Calculated properties

According to r2SCAN+rVV10, TiLaSbO6 in P312 has a hole mass in the heaviest direction of 12.32 mₑ, a holes' distance to the next band at their edge of 0.30 eV, an electrons' least distance to the next band, among the states near their edge of 0.69 eV and a holes' least distance to the next band, among the states near their edge of 0.00 eV. At the r2SCAN+rVV10 level, lead(II) iodate (Pb(IO3)2) in P-3 shows a hole mass in the heaviest direction of 7.63 mₑ, a holes' distance to the next band at their edge of 0.42 eV, an electrons' least distance to the next band, among the states near their edge of 0.47 eV and a holes' least distance to the next band, among the states near their edge of 0.35 eV. According to r2SCAN+rVV10, the thallium indium gallium fluoride Tl2InGaF6 in Fm-3m has a hole mass in the heaviest direction of 3.82 mₑ, a holes' distance to the next band at their edge of 2.83 eV, an electrons' least distance to the next band, among the states near their edge of 1.01 eV and a holes' least distance to the next band, among the states near their edge of 2.67 eV. According to r2SCAN+rVV10, sodium hexafluoroplumbate(IV) (Na2PbF6) in P42/mnm has a hole mass in the heaviest direction of 8.28 mₑ, a holes' distance to the next band at their edge of 0.20 eV, an electrons' least distance to the next band, among the states near their edge of 0.44 eV, a holes' least distance to the next band, among the states near their edge of 0.00 eV, a distance from the electrons' edge to the other spin's of 0.00 eV and a distance from the holes' edge to the other spin's of 0.00 eV. According to r2SCAN+rVV10, lithium hexafluoroplumbate(IV) (Li2PbF6) in P-31m has a hole mass in the heaviest direction of 11.76 mₑ, a holes' distance to the next band at their edge of 0.24 eV, an electrons' least distance to the next band, among the states near their edge of 5.00 eV and a holes' least distance to the next band, among the states near their edge of 0.00 eV. According to r2SCAN+rVV10, aluminium arsenate (AlAsO4) in Cmmm has a hole mass in the heaviest direction of 1.79 mₑ, a holes' distance to the next band at their edge of 0.77 eV, an electrons' least distance to the next band, among the states near their edge of 3.50 eV and a holes' least distance to the next band, among the states near their edge of 0.72 eV. According to r2SCAN+rVV10, Sn2NaO2F5 in C2/m (remark: or more) has a hole mass in the heaviest direction of 50 mₑ. According to r2SCAN+rVV10, cubic lead zirconium oxide has a hole mass in the heaviest direction of 1.61 mₑ, a holes' distance to the next band at their edge of 0.81 eV, an electrons' least distance to the next band, among the states near their edge of 1.37 eV and a holes' least distance to the next band, among the states near their edge of 0.00 eV. At the r2SCAN+rVV10 level, ThTi2O6 in C2/m shows a hole mass in the heaviest direction of 3.77 mₑ, a holes' distance to the next band at their edge of 0.48 eV, an electrons' least distance to the next band, among the states near their edge of 0.27 eV and a holes' least distance to the next band, among the states near their edge of 0.18 eV.